Within HSE06 ΔSCF on r²SCAN geometries, an O atom (of a hydroxyl; neighbours Ga at 1.93 Å (which has 4 O), In at 2.33 Å (6 O), In at 2.60 Å (6 O); H at 0.973 Å; 0.97 Å from the defect) at interstitial H (charge +1; as a hydroxyl; nearest metals Ga at 2.4 Å, Zn at 2.7 Å, In at 2.7 Å, Ga at 2.8 Å and In at 3.2 Å) in amorphous In-Ga-Zn-O (In:Ga:Zn = 3:2:1) (remark: a learned potential made the glass; without the cell's charged background, about 0.2 eV higher per unit of positive charge) is found to have an O 1s XPS binding energy shift vs. the mean over O atoms in the defect-free film of 2.22 eV.
A C atom (bonded to 3 H and C; one of 2 alike) of intact adsorbed acetylacetone (enol) on fluorinated wurtzite ZnO(10-10) (F coverage 11.9 nm⁻²) (adsorbed at an areal density of 0.75/nm²) was studied in HSE06 ΔSCF on r²SCAN+rVV10 geometries (remark: not checked against measurements; the surface is metastable, as it has a lower form; at best metastable, as a reacted form is lower; a bond of the surface opens), where its ΔBE(C 1s) relative to the C bonded to 3 H and C in gaseous acacH, average of 2 such atoms equals 0.55 eV.
Within a collision-limit estimate on ωB97M(2)//PBE0-D3(BJ), the gas-phase reaction La(C5Me5)3 → La(C5Me5)2 + C5Me5 (remark: not checked against measurements; the functionals disagree widely) is found to have an upper limit of log10 k∞ (k∞ in s⁻¹) at 200 °C of -10.1, an upper limit of log10 k∞ (k∞ in s⁻¹) at 300 °C of -4.4 and an upper limit of log10 k∞ (k∞ in s⁻¹) at 400 °C of -0.3.
Within r²SCAN+rVV10//rev-vdW-DF2, BH3* on Mo(110) with C5H5 preadsorbed at 2.3 nm⁻² (1.75 nm² surface supercell) (remark: the same calculation in rev-vdW-DF2 missed its lab check on clean surfaces; the clean surface's cell may differ in width) is found to have an adsorption energy penalty vs. the clean surface (positive = weaker binding) of -0.21 eV.
Within r²SCAN, the nearest metal to an H on metal at an O vacancy holding two H (charge 0) in amorphous In-Ga-Zn oxide (In:Ga:Zn = 1:2:1) (remark: such values missed their lab check; a learned potential made the glass; some sites include a lasting rearrangement of the glass) is found to have a max abs(C_Q) of ⁷¹Ga for 9 sites with Ga as that atom of 25.9 MHz, a 1σ dispersion of the absolute quadrupole coupling constant C_Q of gallium-71 over 9 sites occupied by gallium of 6.8 MHz, a mean magnitude of the ⁷¹Ga quadrupole coupling constant C_Q over the 5 sites bonded to 3 O and 1 H of 19.7 MHz and a mean magnitude of the ⁷¹Ga quadrupole coupling constant C_Q over the 4 sites bonded to 4 O and 1 H of 16.8 MHz.
Within r²SCAN+rVV10, SF6 adsorbed on freestanding monolayer h-BN (molecular adsorption, coverage 0.74 nm⁻²) is found to have a surface preparation energy (distortion to the adsorption geometry) of 0.00 eV, an adsorbate deformation energy of 0.00 eV, an adsorbate-surface interaction energy E_int at the adsorbed geometry of -0.24 eV and a nonlocal dispersion component of E_ads of -0.17 eV.
Within LDA, Hf0.75Zr0.25O2:Y (Pca2₁, 12.5% cation-site substitution, 3.12% of O sites vacant for charge balance) (stress-free boundary conditions, one quasirandom Hf21Zr7Y4O62 simulation cell, whole-cell polarization switching that swaps polar and spacer layers) (remark: the same calculation in r2SCAN+rVV10 missed its lab check; real films switch at far lower fields) is found to have a forward-switching intrinsic E_c, from the steepest gradient of the energy–polarization path of 7.3 MV/cm and an intrinsic coercive field from the maximum slope of the switching path, backward of 3.8 MV/cm.
Within ωB97X-D3(BJ), the Mo(CH3)2F4 + Al(CH3)3 → Mo(CH3)3F3 + Al(CH3)2F ligand-exchange transition state in the gas phase (S = 0 pathway) is found to have a length of the forming Al–F bond of 1.89 Å and a Mayer bond order of the forming Al-F bond of 0.41.
A C atom (in C12H21O5Ti; bonded to O and 3 C; one of 2 alike) of the adsorbed product of the step O-Ti(C5Me5)(OMe)2* + O3 → O-Ti(OMe)2(C5Me5O3)* (earlier: Ti(C5Me5)(OMe)3 binds at O-H and loses OMe as MeOH) on (101) face of alpha-cristobalite SiO2 carrying 4.9 hydroxyls per square nanometre as single silanols (adsorbed at an areal density of 0.61/nm²) was studied in HSE06 ΔSCF on r²SCAN+rVV10 geometries (remark: its lab check passed, but had no case like this; the product may have lower forms), where its C 1s core ionization energy (relative to the vacuum level of the surface with no adsorbate, calibrated using one experimental peak) equals 292.11 eV.
HBr on 1 ML OH-capped Si(111) (one OH atop each top Si) (coverage 0.87 per nm², reacted: split into Br (unbound) and H (on O), 1 Br-H bond opened) was studied in ωB97M-V//r²SCAN+rVV10 (remark: not checked against measurements; an idealized termination; other products may be lower), where its reaction energy for chemisorption from the gas, with reaction at the surface (negative = exothermic) equals -0.48 eV.
rutile GeO2 (P42/mnm) with Mo on 4.17% of the Ge sites (1.5×10²¹ cm⁻³) (periodic array of neutral dopants, at the undoped r2SCAN lattice, no spin-orbit coupling) was studied in TASK on r²SCAN geometries (remark: not checked against measurements), where its lowest min.-spin Mo d-level centroid in the CB, E − E_VBM equals 4.30 eV, its E_min(Mo d, minority spin, CB) − E_VBM equals 4.18 eV, its upper band edge of the lowest minority-channel Mo d state in the conduction band relative to the VBM equals 4.42 eV, its filling fraction of the lowest-lying minority-spin Mo d state in the conduction band equals 0.0 % and its localization on Mo of the lowest minority-spin Mo d level in the CB equals 81 %.
A Zn atom (bonded to 4 O; 2.51 Å from the defect) at interstitial H (charge -1; as a hydroxyl; nearest metals Zn at 2.5 Å, Zn at 2.6 Å, In at 2.7 Å, In at 2.7 Å and In at 2.8 Å) in a-InZnO (In:Zn = 5:1) was studied in LAK on r²SCAN geometries (remark: such values missed their lab check; a learned potential made the glass; it may ionize in a larger cell; metals trap two of the electrons, and in HSE06 such forms are almost never as stable as charge +1), where its zinc-67 quadrupolar coupling C_Q equals -7.2 MHz.
Within harmonic transition-state theory on optB88-vdW//rev-vdW-DF2, the surface dissociation step SiFI* + * → SiI* + F* on Co/Si-terminated CoSi2(110) (remark: the same calculation in rev-vdW-DF2 missed its lab check on barriers) is found to have a base-10 logarithm of the forward reaction rate constant in s⁻¹ at 200 °C of 3.9, a base-10 logarithm of the forward reaction rate constant in s⁻¹ at 300 °C of 5.4, a base-10 logarithm of the forward reaction rate constant in s⁻¹ at 400 °C of 6.5 and a log10(k_rev/s⁻¹) at 300 °C, per site at unit coverages of 5.2.
A Ga atom (bonded to 4 O; 3.94 Å from the defect) at an O vacancy (charge +2; the missing O was bonded to 4 In; nearest metals In at 1.8 Å, In at 2.3 Å, In at 2.5 Å, In at 2.8 Å and Ga at 3.5 Å) in amorphous In-Ga oxide (In:Ga = 2:1) was studied in r²SCAN (remark: such values missed their lab check; a learned potential made the glass; includes a lasting rearrangement of the glass), where its ⁷¹Ga QCC (C_Q) equals 22.6 MHz and its quadrupolar asymmetry parameter η_Q equals 0.53.
Within r²SCAN+rVV10//rev-vdW-DF2, the reaction Al(CH3)F* → AlF* + CH3* on Rh(100) (remark: this method puts whole depositions too far uphill) is found to have a reaction energy E_rxn, non-interacting separate adsorbates of -0.59 eV.
Interstitial Na at the C core of the 90° Shockley partial in SiC (space group F-43m) (Burgers vector 1/6⟨112⟩, line along ⟨110⟩, glide plane (111), core structure: glide set, with the double-period reconstruction, one defect per 12.3 Å of line) was studied in HSE06 on r²SCAN geometries (remark: the same calculation in r2SCAN missed its lab check in Si), where its E_b to the dislocation (E_b > 0 attractive), E_F − E_VBM = 0.55 eV equals 3.31 eV and its E_b to the dislocation (E_b > 0 attractive), E_F − E_VBM = 2.23 eV equals 3.32 eV.